Calculated properties

RPBE//r²SCAN+rVV10 gives the reaction Pt(MeCp)Me3 → Pt(MeCp)Me2* + Me* (dissociative adsorption) on bare Ru(0001) facet (1.01 nm² cell) (remark: not checked against measurements; the path was followed in a higher electronic state) a product energy referenced to the separated reactants of 0.67 eV. rev-vdW-DF2//r²SCAN+rVV10 gives the reaction Hf(NMe2)4 → Hf(NMe2)3* + NMe2* (Hf(NMe2)4 = tetrakis(dimethylamido)hafnium) on (110)-oriented Mo with a (2×1) superstructure of O in threefold hollows (one O per two surface Mo atoms) (1.12 nm² cell) (remark: not checked against measurements) a reaction energy from the separated reactants to the adsorbed products of -2.93 eV. optB88-vdW//rev-vdW-DF2 gives Si(CH3)2(ads) → SiCH3(ads) + CH3(ads) on Ir(111) (remark: not checked against measurements) a reaction energy at infinite separation of the adsorbed species of -0.36 eV. optB88-vdW//rev-vdW-DF2 gives splitting of chemisorbed CH3C(CH2)N into adsorbed CH2C(CH2)N and a hydrogen adatom on Al-terminated θ-CuAl2(001) (remark: not checked against measurements; the surface itself rearranges) a reaction energy at infinite separation of the adsorbed species of -0.30 eV.